First-principles data

Formula	Case	Functional	Remark	Result
SiO2 on the basal planes of 4H-SiC	Si atom (bonded to 3 C at 1.86 to 1.88 Å and 1 Si at 2.18 Å; bonded to the added Si; 1.4 Å into the 4H-SiC from the interface at the C face (000-1) of 4H-SiC) at Si on C's site (charge 0; 0.4 Å into the 4H-SiC from the interface at the C face (000-1) of 4H-SiC) in a stack	r2SCAN ΔSCF on HSE06 geometries	atoms' shifts narrowly missed their lab check; one small model of the interface; the frozen core made Si's shifts 12% too large in test molecules	core-level Si 2p binding-energy shift (relative to the mean line inside the 4H-SiC without the defect) -0.58 eV
SiO2 on Si(001)	Si atom (bonded to 1 H at 1.48 Å and 3 Si at 2.33 to 2.34 Å; bonded to the added H; 1.9 Å into the Si from the interface) at P on Si's site with added H (charge 0; 3.2 Å into the Si from the interface) in a stack	r2SCAN ΔSCF on HSE06 geometries	atoms' shifts narrowly missed their lab check; one small model of the interface; the frozen core made Si's shifts 12% too large in test molecules	core-level Si 2p binding-energy shift (relative to the same atom without the defect) -0.22 eV